- (0 0 1)-oriented orthorhombic CoNi$_{2}$Si$_{6}$ surface (Immm, No. 71), 5.7 Å film: PET-OMat-S (machine-learned potential) surface formation energy 1.4 J/m²